Q: What does r2SCAN give for neutral O at an interstitial site (O_{i}) in intermetallic AgCu6In in P-6m2, No. 187 (24-atom cell, from the pure elements)?
A: The defect formation energy is -0.44 eV.

Task: estimate the r2SCAN+SOC result for a neutral vacant Te site (Va_{Te}) (next to 3 Ba, 2 Ca and 1 Sn) in Ba2CaSnTe4 (barium calcium tin telluride) in P2/m, No. 10 (32-atom cell, from the pure elements) (remark: doubtful: it includes the strain energy of another functional's geometry).
Answer: defect formation energy 3.87 eV

Q: What does PBEsol give for a neutral vacant O site (Va_{O}) (2-fold site) in a sheet of CuSO4 (24-atom cell, from the pure elements) (remark: doubtful)?
A: The defect formation energy is 2.46 eV.

Task: estimate the PBEsol result for a neutral vacant Te site (Va_{Te}) (site 9 of 10) in HfVPd3Te10 (hafnium vanadium palladium telluride) in P1, No. 1 (30-atom cell, from the pure elements).
Answer: defect formation energy 1.47 eV

Task: estimate the PBEsol result for a neutral vacant Ag site (Va_{Ag}) in Ag2PO4 in I4/mmm, No. 139 (28-atom cell, from the pure elements).
Answer: defect formation energy 0.54 eV

Q: What does MACE-MPA-0 (machine-learned potential) give for a neutral vacant Mo site (Va_{Mo}) in intermetallic Zr2MoRh in P4/mmm, No. 123 (32-atom cell, from the pure elements)?
A: The defect formation energy is 1.42 eV.

Task: estimate the PET-OMAD-S (machine-learned potential) result for a neutral Sb-on-P antisite (Sb_{P}) in GaInPSb in I2_12_12_1, No. 24 (32-atom cell, from the pure elements).
Answer: defect formation energy 0.55 eV

Task: estimate the HSE06 result for a neutral vacant Pt site (Va_{Pt}) (site 2 of 2) in TiSnPt2S8 (titanium tin platinum sulfide) in P3m1, No. 156 (36-atom cell, from the pure elements) (remark: doubtful: it includes the strain energy of another functional's geometry).
Answer: defect formation energy 6.04 eV

Q: What does r2SCAN give for a neutral Ce vacancy in CePd2Ge2 in I4/mmm (25-atom cell, from the pure elements) (remark: doubtful)?
A: The defect formation energy is 4.20 eV.

Task: estimate the r2SCAN result for a neutral vacant Pd site (Va_{Pd}) (next to 12 Au) in intermetallic Pd3Au7 in C2/m, No. 12 (30-atom cell, Au-rich).
Answer: defect formation energy 0.51 eV

Task: estimate the r2SCAN result for a neutral Sn-on-Hf antisite (Sn_{Hf}) (6-fold site) in Hf3SnN2 (hafnium tin nitride) in P6_3/mmc, No. 194 (36-atom cell, from the pure elements) (remark: doubtful).
Answer: defect formation energy 7.02 eV

Q: What does optB88-vdW give for a neutral Ga-on-Cr antisite (Ga_{Cr}) in intermetallic CrGaAl2 in I4/mmm, No. 139 (32-atom cell, from the pure elements) (remark: doubtful: it includes the strain energy of another functional's geometry)?
A: The defect formation energy is 1.73 eV.

Task: estimate the MACE-MPA-0 (machine-learned potential) result for a neutral Sb-on-Al antisite (Sb_{Al}) (next to 3 As and 1 Sb) in AlGaAsSb in R3m, No. 160 (32-atom cell, from the pure elements).
Answer: defect formation energy 1.42 eV

Q: What does SCAN+rVV10 give for a neutral vacant In site (Va_{In}) (site 5 of 7) in GaIn7Se7S in Pm, No. 6 (32-atom cell, from the pure elements) (remark: doubtful: it includes the strain energy of another functional's geometry)?
A: The defect formation energy is 2.91 eV.

Q: What does LDA give for a neutral Sb-on-Ga antisite (Sb_{Ga}) (next to 1 P and 3 Sb) in Al2Ga3P2Sb3 in R3m, No. 160 (30-atom cell, from the pure elements) (remark: doubtful: it includes the strain energy of another functional's geometry)?
A: The defect formation energy is 1.94 eV.

Q: What does PET-OMAD-S (machine-learned potential) give for a neutral Rh-on-Ir antisite (Rh_{Ir}) (site 2 of 2) in intermetallic MoIr6Rh in P-6m2, No. 187 (24-atom cell, from the pure elements)?
A: The defect formation energy is -0.01 eV.